DFT results

* Ti4PbSiN2 (P-6m2), at the lattice parameters of Ti4SnSiN2: r2SCAN+SOC electronic DOS in a window of about ±0.2 eV centered on the Fermi energy 0.605 states/eV per atom
* Pt2Cu3 (R-3m): EAM (force field) lowest ω_opt(Γ) (< 0 if imaginary) 50.97 cm^-1
* Cs2UO2Cl4 (C2/m), +4.5% (010) biaxial strain: PBEsol lowest ω_opt(Γ) (< 0 if imaginary) 18.34 cm^-1, relative permittivity ε_r (electronic contribution, averaged over directions) 2.855, mean long-wavelength refractive index 1.690 [measured: unstrained Cs2UO2Cl4 (C2/m): refractive index 1.608 (at 589 nm, least principal value)]
* Ge2Sb2Se5 (P-3m1), P-3m1 ordering, 29% unlike pairs: HSE06 calculated E_gap 0.46 eV